formula	space group	case	theory	remark	result
orthorhombic HfZr3Co4	Pmmm	neutral missing Zr atom (site 2 of 2), 32-atom cell, μi = μi(pure element)	r²SCAN+rVV10	doubtful: it includes the strain energy of another functional's geometry	defect formation energy 1.1 eV
orthorhombic V4MoCr3	Pmmm	substitutional Co impurity at the Cr site (14-fold site), substitution level 1/12	GGA-PBEsol	-	near-Fermi-level density of states (DOS, window half-width ≈ 0.4 eV) 0.843 states/eV per atom
tetragonal CoPdZn2	P4/mmm	-	GGA-PBEsol	-	heat of formation -0.3 eV per atom
trigonal Sc2Se	P-3m1	neutral missing Se atom, periodic cell with 27 atoms	r²SCAN	-	near-Fermi-level density of states (DOS, window half-width ≈ 0.4 eV) 1.145 states/eV per atom
tetragonal TiWCo3Pt3	P-4m2	-	r²SCAN	-	magnetic moment per atom 0.5 μ_B/atom
trigonal CdHgZnSe3	P3m1	neutral antisite Se on the Hg sublattice (site 1 of 2), periodic cell with 36 atoms	rSCAN	-	calculated largest gap near EF 0.769 eV; calculated energy separation between the highest filled and lowest empty states 0.769 eV
RuIr2Co	I-4m2	Pt substituting for Ru, 20% Pt	HISS	doubtful: the cell isn't fully relaxed	near-Fermi-level density of states (DOS, window half-width ≈ 0.4 eV) 0.667 states/eV per atom
cubic TlPdF3	Pm-3m	substitutional In impurity at the Tl site, substitution level 1/8	r²SCAN+SOC	-	substitution energy E_sub 0.4 eV
tetragonal VMnGa	I4mm	neutral missing vanadium atom, periodic cell with 27 atoms	HISS	-	near-Fermi-level density of states (DOS, window half-width ≈ 0.4 eV) 0.372 states/eV per atom
tetragonal RuPt	P4/nmm	substitutional Al impurity at the Pt site, substitution level 1/16	MACE-MPA-0 (machine-learned potential)	-	substitution energy E_sub -1.6 eV
monoclinic WCl4	C2/m	substitutional Br impurity at the Cl site (site 1 of 3), substitution level 1/24	PBE0-1/3	-	calculated energy separation between the highest filled and lowest empty states 2.361 eV
orthorhombic Sr2Cu3O5	Cmmm	substitutional C impurity at the O site (site 1 of 3), dopant: C, 20%	PBEsol+D3	-	near-Fermi-level density of states (DOS, window half-width ≈ 0.4 eV) 0.304 states/eV per atom
orthorhombic Ba3Au3In6Si2Ge	Fmm2	-	WC	-	near-Fermi-level density of states (DOS, window half-width ≈ 0.4 eV) 0.360 states/eV per atom
tetragonal Fr4HfTe4	I-42m	-	MS0	doubtful: it includes the strain energy of another functional's geometry	heat of formation -1.1 eV per atom
L12 Pd3Ag	-	-	MACE-MPA-0 (machine-learned potential)	-	heat of formation 0.0 eV per atom
c-Hf3N4	-	substitutional Sb impurity at the Hf site, substitution level 1/12	GGA-PBEsol	-	calculated energy separation between the highest filled and lowest empty states 0.000 eV
tetragonal CoIn6	P4/mmm	neutral missing In atom (site 2 of 3), In-rich limit, 28-atom supercell	GGA-PBEsol	-	defect formation energy 0.3 eV
cubic VMo (110)	Pm-3m	d_slab = 6.4 Å	vdW-DF3-opt2	-	surface energy 3.1 J/m^2
orthorhombic Ti12Mo2FeNi	Cmmm	-	BEEF-vdW	doubtful: it includes the strain energy of another functional's geometry	heat of formation -0.1 eV per atom
trigonal Co2NiSi3	P-3m1	-	r²SCAN	-	lattice constant a 3.897 angstrom; c-axis lattice parameter 4.787 angstrom; density ρ 6.878 g/cm^3; average nearest-neighbor distance ⟨dNN⟩ 2.365 angstrom; shortest interatomic contact 2.359 angstrom
trigonal GaAlN2	P3m1	substitutional Si impurity at the N site (site 7 of 8), dopant: Si, 4.17%	HSE06	doubtful	total magnetic moment per cell 1 Bohr magnetons
CsPdBr3	C2/m	-	GGA-PBEsol	-	heat of formation -1.1 eV per atom
tetragonal Sc5HfCu4	P4/mmm	-	r²SCAN	-	near-Fermi-level density of states (DOS, window half-width ≈ 0.4 eV) 0.842 states/eV per atom
orthorhombic TiTaNi2Al4	Pmm2	-	r²SCAN	-	near-Fermi-level density of states (DOS, window half-width ≈ 0.4 eV) 0.642 states/eV per atom; isotropic shear modulus μ (Hill approximation) 58.46 GPa; VRH Young's modulus 155.2 GPa; VRH Poisson's ratio 0.327; polycrystalline longitudinal sound velocity 5.874 km/s; polycrystalline transverse sound velocity 2.976 km/s